Calculated properties

## the gas-phase protolysis BCl2OCH3 + CH3OH → BCl(OCH3)2 + HCl
transition-state theory with Eckart tunneling on PBE0-D3(BJ)//ωB97X-D3(BJ) results
remark: the same calculation in ωB97M-V missed its lab check on rates
log10 of the rate constant in cm³ molecule⁻¹ s⁻¹ (100 °C, high-pressure limit): -17.5
log10 of the rate constant in cm³ molecule⁻¹ s⁻¹ (200 °C, high-pressure limit): -17.0
log10 of the rate constant in cm³ molecule⁻¹ s⁻¹ (300 °C, high-pressure limit): -16.5
log10 of the rate constant in cm³ molecule⁻¹ s⁻¹ (400 °C, high-pressure limit): -16.2

## ligand redistribution RuHCl3(g) + SiH4(g) → RuH2Cl2(g) + SiH3Cl(g)
transition-state theory with Eckart tunneling on CCSD(T)//ωB97X-D3(BJ) results
remark: not checked against measurements; a ground state's spin is unsure; spin-contaminated; needs a change of spin, so may be far slower; a path in another spin may be far faster; its basis overbinds saddles with such heavy atoms, so the barrier is probably too low
log10 of the rate constant in cm³ molecule⁻¹ s⁻¹ (100 °C, singlet path, high-pressure limit): -14.7
log10 of the rate constant in cm³ molecule⁻¹ s⁻¹ (200 °C, singlet path, high-pressure limit): -14.4
log10 of the rate constant in cm³ molecule⁻¹ s⁻¹ (300 °C, singlet path, high-pressure limit): -14.2
log10 of the rate constant in cm³ molecule⁻¹ s⁻¹ (400 °C, singlet path, high-pressure limit): -14.0

## ligand redistribution AlH(CH3)2(g) + BBr3(g) → AlH(CH3)Br(g) + BBr2CH3(g)
transition-state theory with Eckart tunneling on PBE0-D3(BJ)//ωB97X-D3(BJ) results
remark: not checked against measurements; overstated, as the saddle lies below the reactants
log10 of the rate constant in cm³ molecule⁻¹ s⁻¹ (100 °C, high-pressure limit): -15.4
log10 of the rate constant in cm³ molecule⁻¹ s⁻¹ (200 °C, high-pressure limit): -15.3
log10 of the rate constant in cm³ molecule⁻¹ s⁻¹ (300 °C, high-pressure limit): -15.2
log10 of the rate constant in cm³ molecule⁻¹ s⁻¹ (400 °C, high-pressure limit): -15.1

## ligand redistribution SiHCl3(g) + BBr3(g) → SiBrCl3(g) + BHBr2(g)
transition-state theory with Eckart tunneling on PBE0-D3(BJ)//ωB97X-D3(BJ) results
remark: not checked against measurements
log10 of the rate constant in cm³ molecule⁻¹ s⁻¹ (100 °C, high-pressure limit): -27.8
log10 of the rate constant in cm³ molecule⁻¹ s⁻¹ (200 °C, high-pressure limit): -25.1
log10 of the rate constant in cm³ molecule⁻¹ s⁻¹ (300 °C, high-pressure limit): -23.4
log10 of the rate constant in cm³ molecule⁻¹ s⁻¹ (400 °C, high-pressure limit): -22.1

## insertion RhH(CO)4(g) + GeH2(g) → Rh(GeH3)(CO)4(g)
transition-state theory with Eckart tunneling on PW6B95-D3(BJ)//ωB97X-D3(BJ) results
remark: the same calculation in ωB97M-V missed its lab check on rates; a lower saddle may exist; overstated, as the saddle lies below the reactants; may be far slower at low pressure
log10 of the rate constant in cm³ molecule⁻¹ s⁻¹ (100 °C, high-pressure limit): -9.5
log10 of the rate constant in cm³ molecule⁻¹ s⁻¹ (200 °C, high-pressure limit): -9.6
log10 of the rate constant in cm³ molecule⁻¹ s⁻¹ (300 °C, high-pressure limit): -9.9
log10 of the rate constant in cm³ molecule⁻¹ s⁻¹ (400 °C, high-pressure limit): -10.3

## the gas-phase protolysis SiHCl2OH + H2O → SiHCl(OH)2 + HCl
transition-state theory with Eckart tunneling on PBE0-D3(BJ)//ωB97X-D3(BJ) results
remark: the same calculation in ωB97M-V missed its lab check on rates; part of the path wasn't followed, so the barrier may be higher
log10 of the rate constant in cm³ molecule⁻¹ s⁻¹ (100 °C, high-pressure limit): -21.5
log10 of the rate constant in cm³ molecule⁻¹ s⁻¹ (200 °C, high-pressure limit): -19.9
log10 of the rate constant in cm³ molecule⁻¹ s⁻¹ (300 °C, high-pressure limit): -18.9
log10 of the rate constant in cm³ molecule⁻¹ s⁻¹ (400 °C, high-pressure limit): -18.1

## vapor-phase oxidative addition (OA) step IrCl3 + Si2H6 → Ir(SiH3)2Cl3
transition-state theory with Eckart tunneling on PBE0-D3(BJ)//ωB97X-D3(BJ) results
remark: the same calculation in ωB97M-V missed its lab check on rates; in ωB97M-V at 300 °C it's limited by collisions, so only an upper bound; needs a change of spin, so may be far slower; overstated, as the saddle lies below the reactants; may be far slower at low pressure; strong spin-orbit coupling is left out
log10 of the rate constant in cm³ molecule⁻¹ s⁻¹ (100 °C, triplet path, high-pressure limit): -9.5
log10 of the rate constant in cm³ molecule⁻¹ s⁻¹ (200 °C, triplet path, high-pressure limit): -9.5
log10 of the rate constant in cm³ molecule⁻¹ s⁻¹ (300 °C, triplet path, high-pressure limit): -9.4
log10 of the rate constant in cm³ molecule⁻¹ s⁻¹ (400 °C, triplet path, high-pressure limit): -9.4

## protonolysis reaction Ta(CH3)3Cl2(g) + HBr(g) → Ta(CH3)2BrCl2(g) + CH4(g)
transition-state theory with Eckart tunneling on CCSD(T)//ωB97X-D3(BJ) results
remark: the same calculation in ωB97M-V missed its lab check on rates; its basis overbinds saddles with such heavy atoms, so the barrier is probably too low
log10 of the rate constant in cm³ molecule⁻¹ s⁻¹ (100 °C, high-pressure limit): -17.5
log10 of the rate constant in cm³ molecule⁻¹ s⁻¹ (200 °C, high-pressure limit): -16.6
log10 of the rate constant in cm³ molecule⁻¹ s⁻¹ (300 °C, high-pressure limit): -16.0
log10 of the rate constant in cm³ molecule⁻¹ s⁻¹ (400 °C, high-pressure limit): -15.6

## gas-phase protolysis Ti(N(CH3)2)3Cp + CH3OH → Ti(N(CH3)2)2(CH3O)Cp + HN(CH3)2
transition-state theory with Eckart tunneling on r2SCAN-D4//ωB97X-D3(BJ) results
remark: the same calculation in ωB97M-V missed its lab check on rates
log10 of the rate constant in cm³ molecule⁻¹ s⁻¹ (100 °C, high-pressure limit): -17.8
log10 of the rate constant in cm³ molecule⁻¹ s⁻¹ (200 °C, high-pressure limit): -17.4
log10 of the rate constant in cm³ molecule⁻¹ s⁻¹ (300 °C, high-pressure limit): -17.1
log10 of the rate constant in cm³ molecule⁻¹ s⁻¹ (400 °C, high-pressure limit): -16.9

## gas-phase protolysis Ni(CH2CHCH2)Cp + H2O2 → Ni(OOH)Cp + CH3CHCH2
transition-state theory with Eckart tunneling on PBE0-D3(BJ)//ωB97X-D3(BJ) results
remark: the same calculation in ωB97M-V missed its lab check on rates; needs a change of spin, so may be far slower; another path, which needs no crossing of spins, may set the rate
log10 of the rate constant in cm³ molecule⁻¹ s⁻¹ (100 °C, triplet path, high-pressure limit): -19.8
log10 of the rate constant in cm³ molecule⁻¹ s⁻¹ (200 °C, triplet path, high-pressure limit): -18.4
log10 of the rate constant in cm³ molecule⁻¹ s⁻¹ (300 °C, triplet path, high-pressure limit): -17.4
log10 of the rate constant in cm³ molecule⁻¹ s⁻¹ (400 °C, triplet path, high-pressure limit): -16.7

## the gas-phase ligand exchange Ti(CH3)Cl3 + SiH(CH3)3 → TiH(CH3)Cl2 + SiCl(CH3)3
transition-state theory with Eckart tunneling on ωB97M-V//ωB97X-D3(BJ) results
remark: not checked against measurements
log10 of the rate constant in cm³ molecule⁻¹ s⁻¹ (100 °C, high-pressure limit): -29.4
log10 of the rate constant in cm³ molecule⁻¹ s⁻¹ (200 °C, high-pressure limit): -26.4
log10 of the rate constant in cm³ molecule⁻¹ s⁻¹ (300 °C, high-pressure limit): -24.5
log10 of the rate constant in cm³ molecule⁻¹ s⁻¹ (400 °C, high-pressure limit): -23.1

## gas-phase protolysis TiCp(OH)Cl2 + H2O → TiCp(OH)2Cl + HCl
transition-state theory with Eckart tunneling on CCSD(T)//ωB97X-D3(BJ) results
remark: the same calculation in ωB97M-V missed its lab check on rates; its basis overbinds saddles with such heavy atoms, so the barrier is probably too low
log10 of the rate constant in cm³ molecule⁻¹ s⁻¹ (100 °C, high-pressure limit): -19.6
log10 of the rate constant in cm³ molecule⁻¹ s⁻¹ (200 °C, high-pressure limit): -18.5
log10 of the rate constant in cm³ molecule⁻¹ s⁻¹ (300 °C, high-pressure limit): -17.8
log10 of the rate constant in cm³ molecule⁻¹ s⁻¹ (400 °C, high-pressure limit): -17.3